Simulation summary

Formula & Case & Functional & Remark & Result \\
\hline
surface reaction NH3(ad) → NH2(ad) + H(ad) on ethylbenzene-modified Ru(0001) (1.3 molecules nm⁻²) & 1.59 nm² cell, PhEt: ethylbenzene & harmonic transition-state theory on rev-vdW-DF2 & this method missed its lab check on clean surfaces' barriers & log10 of the forward rate constant in s⁻¹ (200 °C) 1.0; log10 of the forward rate constant in s⁻¹ (300 °C) 3.1; log10 of the forward rate constant in s⁻¹ (400 °C) 4.6; log10 of the backward rate constant in s⁻¹ (300 °C, per site at unit coverages) 1.2; log10 of the reaction probability per collision from the gas (300 °C, if the layer doesn't block it) -4.5 \\
wurtzite AlN with 8.33% Gd on the cation sublattice & (0001) film, +2% epitaxial strain, one Al44Gd4N48 SQS supercell & GGA-PBEsol & not checked against measurements & longitudinal sound speed along c at open circuit 8.96 km/s \\
otherwise H-terminated Si0.75Ge0.25(001)-(2×1) & reaction SiHCl3(g) → SiHCl2* + Cl* (dissociative adsorption) at the two atoms of one dimer (bare Si and bare Si), surface cell area 2.41 nm² & r²SCAN+rVV10 & this method missed its lab check on barriers; one random arrangement of the alloy & activation barrier (from the adsorbed state) 0.19 eV; transition-state energy (relative to the separated reactants) -0.16 eV; reverse barrier 2.28 eV; overall barrier (largest rise from any state to a later one) 0.19 eV \\
CHOH* -> COH* + H* on RhSi(011) with the MnP structure, Si-terminated, in the b < a < c setting & - & RPBE//rev-vdW-DF2 & - & activation barrier from the adsorbed reactant 1.50 eV \\